DFT results

Ta2InC (No. 194) by revPBE → average DOS within approximately ±0.2 eV of the Fermi level 0.419 states/eV per atom
ordered CdS0.25Se0.5Te0.25 (No. 156), (0001)-plane biaxial strain: +2% by TASK → theoretical direct band gap 1.530 eV
FePS3 (C2/m) by optB88-vdW (remark: not the ground state) → magnetic moment 0.00 μB/atom
WCu (P4/nmm) by r²SCAN → average DOS within approximately ±0.2 eV of the Fermi level 0.494 states/eV per atom, mean Fermi speed 4.500 10⁵ m/s